First-principles data

- GaAl4N2As3 (I-4m2): MS-PBEl ΔE_f -0.49 eV atom⁻¹
- C₆H₂Cl₂O₄ (P2₁/c, no. 14), at a pressure of 3 GPa: DSH calculated energy band gap 2.78 eV
- Mg7NiO8 (P4/mmm): rigid-ion Morse (force field) incompressibility 172 GPa
- GaAl2PAs2 (Imm2), -3% biaxial strain in the (100) plane, other dimensions held: PBEsol+SOC calculated energy band gap 0.96 eV
- Ti₄SnN₂ (Cmcm, no. 63): GGA-PBEsol average volume per atom 13.0 A^3/atom
- ZnSbAs (P3m1, no. 156): M06-SX calculated energy band gap 0.00 eV
- Rh₂Co (C2/m, no. 12): PBEsol+DMFT maximum PM-phase persistent d-shell moment 1.045 μ_B, highest instantaneous on-site magnetic moment of the d electrons 1.766 μ_B, quasiparticle mass renormalisation 1.981
- KCdGeO₃F (P-6m2, no. 187): HSE06@PBE calculated minimum vertical band gap 2.544 eV